First-principles data

Task: estimate the r²SCAN+rVV10 result for monoclinic Rb3KTl2I6 (space group C2/m, monoclinic).
Answer: potassium electric field gradient (Vzz) 0.24 ×10²¹ V/m², asymmetry parameter η of the K EFG tensor 0.13, magnitude of e²qQ/h at the K site 0.343 MHz, highest zero-field quadrupole resonance frequency of the K nuclei 0.172 MHz, thallium electric field gradient (Vzz) 1.04 ×10²¹ V/m² and asymmetry parameter η of the Tl EFG tensor 0.10

Task: estimate the r²SCAN+rVV10 result for monoclinic Ta2WSe6 (space group C2/m, monoclinic).
Answer: computed band gap Eg 0.00 eV

Q: What does r²SCAN+rVV10 give for rhombohedral Cs2TlRuI6 (space group R-3, rhombohedral)?
A: The mean atomic volume is 41.9 A^3/atom.

Q: What does r²SCAN give for Tb3NS3 (space group Pnma)?
A: The electron effective mass is 0.52 m₀.

Q: What does HSE give for Y2PoSe2 (space group Immm)?
A: The computed band gap Eg is 1.98 eV.

Task: estimate the r²SCAN+rVV10 result for PtSe2F (space group P-1).
Answer: effective mass of holes at an angle of 17° to [111] 0.23 m₀, effective mass of holes at an angle of 19° to [10−1] 2.1 m₀ and effective mass of holes at an angle of 6° to [1−11] 2.2 m₀

Q: What does r²SCAN shifted to the HSE06 gap give for monoclinic Na2ZrS3 (space group C2/m, monoclinic)?
A: The n(589 nm, E ⊥ ab) is 2.46, the b-axis refractive index at 589 nm is 2.64 and the refractive index for 589 nm light polarised parallel to the a-axis is 2.67.

Q: What does r²SCAN+rVV10 give for triclinic C12H24MnN10O10 (space group P-1, triclinic)?
A: The effective mass of holes at an angle of 8° to [1−10] is 29 m₀.

Q: What does r²SCAN give for hexagonal Ti6BSb2 (space group P-62m, hexagonal)?
A: The DOS(EF) (with SOC) is 0.38 per eV per atom.

Task: estimate the r²SCAN result for tetragonal GdCu2Si2 (space group I4/mmm, tetragonal).
Answer: ⟨ε2^inter⟩ (800–2500 nm) 20

Q: What does r²SCAN give for MoMnPt2 (space group P4/mmm) (remark: metallic, and in good metals electrons carry most of the heat)?
A: The K/G is 1.73, the longitudinal speed of sound is 5.10 km s⁻¹, the shear wave velocity is 2.91 km s⁻¹, the mean sound velocity vm is 3.24 km s⁻¹, the θD is 391 K and the κL,min is 1.0 W/(m·K).

Q: What does r²SCAN give for orthorhombic HfNb5 (space group Cmmm, orthorhombic)?
A: The modulus of elasticity in shear is 36.5 GPa, the Young's modulus is 101 GPa, the Poisson's ratio ν is 0.39, the density is 9.53 g/cm^3, the bulk modulus −V(∂P/∂V) is 157 GPa and the universal anisotropy factor AU is 0.51.